We ran r2SCAN+rVV10//rev-vdW-DF2 on adsorbed HCHO on Ir(111) with preadsorbed CO at 7.8 per nm² (1.03 nm² surface supercell) (remark: the same calculation in rev-vdW-DF2 missed its lab check on clean surfaces; the layer rearranges into a higher form than its reference, and a lower one may exist) and found that its adsorption energy E_ads (negative = bound) is -0.96 eV.

We ran optB88-vdW//rev-vdW-DF2 on Ni(iPr-amd)2 adsorbed on Al/Ni-terminated NiAl(110) precovered with 3.0 C2H5 per nm² (1.64 nm² cell, iPr-amd: N,N'-diisopropylacetamidinate) (remark: the same calculation in rev-vdW-DF2 missed its lab check on clean surfaces) and found that its adsorption energy E_ads (negative = bound) is -1.87 eV and its change in E_ads with respect to the pristine surface (positive = less strongly bound) is 0.49 eV.